Simulation summary

Compound  Symmetry  System  Theory  Result
RuIrCuSi  F-43m, no. 216  99Ru nuclear gamma resonance (NGR) spectrum  r2SCAN meta-GGA  Ru Mössbauer isomer shift with respect to ruthenium metal -0.53 mm/s; Ru quadrupole coupling constant 0.00 mm/s
Zr$_{6}$RuO  P-1, no. 2  99Ru nuclear gamma resonance (NGR) spectrum  r2SCAN meta-GGA  Ru Mössbauer isomer shift with respect to ruthenium metal 0.10 mm/s; Ru quadrupole coupling constant 0.86 mm/s; zz component of the Ru electric-field-gradient tensor in its principal axis system 11.1 ×10²¹ V/m²; Ru quadrupolar asymmetry parameter η$_{Q}$ 0.20